DFT results

* chalcopyrite CuBSe$_2$, carriers: holes: PBEsol, with the gap widened to HSE06's electronic dielectric constant with a scissor shift to the HSE06 band gap 8.4, static permittivity ε$_s$ (HSE06-corrected band gap) 9.3
* PtLaCa [P4/mmm]: the Boltzmann equation for a metal (r²SCAN, scaled by Ziman's formula, with PBEsol's spin-orbit correction) Ziman resistivity ρ$_e$-ph at T = 77 K (r²SCAN plus SOC correction, if any) 6.00 μΩ·cm
* Rh$_3$Pa$_3$Sb$_4$ [I-43d]: HSE06 calculated band-gap energy 0.9 eV
* FeNi8 [C2/m]: r²SCAN V/N 11 A^3/atom
* BeB$_2$CN$_4$ [Pmn2$_1$]: r²SCAN bulk modulus 360 GPa
* Sn$_3$TeS$_5$ [I2$_1$2$_1$2$_1$], (001) facet: r²SCAN+rVV10 surface energy γ 0.3 J m-2
* BeMgTeS [R3m]: r²SCAN+rVV10 V/N 23 A^3/atom
* Ge$_4$Si$_5$O$_{18}$ [C2]: r²SCAN magnetic moment 0.0 μB/atom
* In$_2$Au$_3$Tb [P6$_3$/mmc]: r²SCAN width of the hyperbolic energy window 0.06 eV, chroma 4, color coordinate L* 87, redness (a*) 3, yellowness (b*) -3, smallest eigenvalue of the plasma frequency tensor 2.56 eV
* Nd$_2$B$_5$C$_3$ [Amm2]: r²SCAN calculated density 5.48 g/cm³, energy above the convex hull of competing phases 108 meV per atom, density of states at the Fermi energy 0.13 per eV per atom
* CsIn(TeO3)Br2 [P-1]: HSE06 calculated smallest direct gap 4.53 eV, calculated fundamental gap including spin–orbit effects 4.28 eV, calculated density 4.31 g/cm³, energy above the convex hull of competing phases 44 meV per atom
* Hf$_3$B$_2$N$_2$ [R-3m]: r²SCAN V/N 11 A^3/atom